Simulation summary

At the DD-r2SCANH level, NaAg3HfS4 in P-43m shows a theoretical direct band gap of 3.502 eV.
According to v2-sregTM, C2H12F6N6Ti in C2/m has a theoretical direct band gap of 3.061 eV.
At the DD-PBE0 level, vacancy-ordered double perovskite Cs2SnBr6 shows a theoretical direct band gap of 3.691 eV.
According to PBEsol, FrAg2CuS2 in C2/m has a theoretical direct band gap of 1.962 eV.
According to HSE06, SrCu2O2 in I41/amd has a theoretical direct band gap of 3.259 eV. In the lab, it shows a band gap of 3.3 eV (298 K).
At the HSE06 level, In7N2P5 in I-4m2 shows a theoretical direct band gap of 0.470 eV.
According to PBEsol, SiC in P3m1 has a theoretical direct band gap of 2.752 eV. As measured, SiC (cubic, F-43m) has a smallest direct gap of 6.0 eV (300 K).
According to rSCAN, Sc2VAsO8 in I-4 (-1% strain applied along the [001] axis) has a theoretical direct band gap of 3.087 eV.
According to GW (G0W0 from r2SCAN), cubic CsPbBr3 in Pm-3m has a theoretical direct band gap of 2.866 eV.
At the mBJ level, PbSe in P42/mnm (cell parameters taken from HgSe) shows a theoretical direct band gap of 0.182 eV. In the lab, unstrained PbSe (rocksalt, Fm-3m) shows a smallest direct gap of 0.29 eV (300 K).
According to PBEsol, CsSrCaO6Br in R3 has a theoretical direct band gap of 1.330 eV.
At the TASK level, Cs2Rb2AgAuP2 in C2 shows a theoretical direct band gap of 1.848 eV.
According to sX-LDA, C8H18N2O4 in C2/m (at 4 gigapascals) has a theoretical direct band gap of 6.333 eV and a harmonic mean of the directional hole effective masses of 1.526 m0.
According to r2SCAN0, rhombohedral BiFeO3 in R3c has a theoretical direct band gap of 4.788 eV and a maximum site-projected spin moment of 4.155 μB. In experiments on BiFeO3 (R3c), the ordered moment is 3.8 μB (for Fe, approximate).
At the HSE06 level, Cd4Mg2SeTe5 in Cm (on the lattice of Hg4Mg2SeTe5) shows a theoretical direct band gap of 1.889 eV.
At the PBEsol level, Na2TlAsO4 in I-42m shows a theoretical direct band gap of 3.176 eV.